According to r²SCAN, tetragonal Rh₂FeAl (P4/mmm, no. 123) has a volume per atom of 13.2 Å^3/atom. At the r²SCAN level, RuCuP (Pmn21) shows a volume per atom of 14.0 Å^3/atom. At the r²SCAN level, orthorhombic Be₄H₇Br (Pmn2₁, no. 31) shows a volume per atom of 10.2 Å^3/atom. At the r²SCAN level, hexagonal Zr₂VB₆ (P6/mmm, no. 191) shows a volume per atom of 9.6 Å^3/atom. At the r²SCAN level, orthorhombic V₂CrCo₃ (Cmmm, no. 65) shows a volume per atom of 11.9 Å^3/atom. According to r²SCAN, SrPt (Cmcm) has a volume per atom of 26.4 Å^3/atom. According to r2SCAN+rVV10, rhombohedral La₂CoNi (R3m, no. 160) has a volume per atom of 25.5 Å^3/atom. According to r2SCAN+rVV10, orthorhombic Tl₂AgCdBr₅ (Cmc2₁, no. 36) has a volume per atom of 29.8 Å^3/atom.